First-principles data

We ran DFT-r2SCAN on a film, in (010) orientation, of SrNiF4 (approximately 7 Å thick, indexed in the ordered unit cell, with H on the outermost F sites) and found that its conduction band minimum below the vacuum level is 3.82 eV.
We ran HSEsol+SOC on the BaAl2S4(100) surface (space group I422) (7.7-Å-thick slab) and found that its theoretical band gap is 4.46 eV. When bulk BaAl2S4 (cubic, Pa-3) is measured, the band gap is 4.1 eV.